[DFT (LDA)] Ga2AlAs2Sb (space group No. 44): hole mass (harmonic mean over directions) = 0.095 m_e, shear modulus (Hill average) = 39.88 GPa, Young's modulus (Hill average) = 99.74 GPa
[DFT-PBE] YPS4 (space group No. 82): hole mass (harmonic mean over directions) = 0.860 m_e
[WC] RbCdF3 (space group No. 221) (remark: doubtful): hole mass (harmonic mean over directions) = 0.928 m_e
[DFT (LDA)] ordered In0.25Sc0.5Al0.25N (space group No. 119): hole mass (harmonic mean over directions) = 0.682 m_e
[DFT-PBE] InAlN2 (space group Pmn21), -3% biaxial strain in the (001) plane: hole mass (harmonic mean over directions) = 0.434 m_e, energy relative to the unstrained cell = 26.07 meV/atom, mean in-plane stress, positive in tension = -10.97 GPa
[DFT-r2SCAN] spinel Y2CdS4, -0.5% isotropic strain within the (001) plane: hole mass (harmonic mean over directions) = 0.567 m_e, energy relative to the unstrained cell = 0.293 meV/atom, mean in-plane stress, positive in tension = -0.380 GPa
[RPBE] TiPb3O6 (space group P4/mmm): hole mass (harmonic mean over directions) = 0.567 m_e
[DFT-PBEsol] ZnSiO3 (space group No. 62): hole mass (harmonic mean over directions) = 2.050 m_e
[DFT-PBE] K2Zn3P2Cl2 (space group No. 46) (remark: doubtful): hole mass (harmonic mean over directions) = 1.690 m_e
[DFT-PBE] In3GaO6 (space group R3) (remark: doubtful): hole mass (harmonic mean over directions) = 1.686 m_e
[r2SCAN+D3(BJ)] NaBiS2 (space group R-3m), +0.8% biaxial strain in the (0001) plane (remark: doubtful): hole mass (harmonic mean over directions) = 0.810 m_e
[DFT-PBEsol] ordered PbHf0.5Zr0.5O3 (space group No. 123) (remark: doubtful): hole mass (harmonic mean over directions) = 1.614 m_e